DFT results

Formula, Space group, Case, Functional, Remark, Result
hexagonal BiK4Rb2Sb, P-6m2, -, DFT-LDA, -, computed occupied-unoccupied gap 0.044 eV
rhombohedral rubidium lead bromide Rb4PbBr6, R-3c, -, DFT-LDA, -, computed width of the largest electronic gap close to EF 3.755 eV; computed occupied-unoccupied gap 3.755 eV
Cr3Si, Pm-3n, "Ag substituting for Cr, 1 in 24", rMS-RPBEl, -, density of states N(E) averaged over approximately EF ± 0.4 eV 0.739 states/eV per atom
monoclinic tantalum vanadium iridium germanide TaVIr2Ge2, Pm, "neutral iridium vacancy (Vac_Ir) (site 6 of 8), 48-atom host supercell", DFT (PBEsol), doubtful, net spin magnetisation per cell 0.464 Bohr magnetons; largest on-site spin moment 0.205 Bohr magnetons
tetragonal Ti2WGa2 intermetallic, P4/mbm, -, DFT (PBEsol), -, formation energy from the elements -0.32 eV per atom
monoclinic zirconium tantalum tungsten carbide Zr2TaWC4, P2/m, "neutral tantalum on the tungsten site (Ta_W), 32-atom supercell, referenced to the pure elements", HSE06 hybrid DFT, doubtful: it includes the strain energy of another functional's geometry, defect formation enthalpy ΔHf -1.88 eV
orthorhombic Hg4S2SeTe, Amm2, -, DFT (PBEsol), -, formation energy from the elements -0.15 eV per atom
tetragonal Ta5W4Mo intermetallic, P4/mmm, "(110) facet, 9.1 Å thick layer", EAM (force field), -, surface formation energy 2.20 J/m2
rhombohedral titanium molybdenum carbide Ti7MoC4, R3m, "neutral carbon vacancy (V_C) (next to 6 Ti), 24-atom host supercell", DFT-LDA, -, density of states N(E) averaged over approximately EF ± 0.4 eV 0.820 states/eV per atom
BaFe2P2O8, R-3, -, MACE-MPA-0 (machine-learned potential), -, G_Hill 26.76 GPa; Young's modulus (Voigt–Reuss–Hill average) 71.37 GPa; elastic modulus C11 154.5 GPa; elastic modulus C12 73.83 GPa; elastic modulus C13 42.76 GPa; elastic modulus C33 74.62 GPa
Pt7Ag4, C2/m, "(001) surface, 13.4 Å film", r2SCAN+SOC, doubtful: it includes the strain energy of another functional's geometry, surface formation energy 1.64 J/m2
triclinic LaNiCu11 intermetallic, P-1, "neutral copper vacancy (V_Cu) (next to 12 Cu, 1 La and 1 Ni), 26-atom host supercell", DFT (PBEsol), -, density of states N(E) averaged over approximately EF ± 0.4 eV 0.387 states/eV per atom